Computed values

SrCdS2O8 [R-3], on the lattice of SrMgS2O8 by PBEsol+D3(BJ) (remark: doubtful) => hole mass (harmonic mean over directions) 2.761 m_e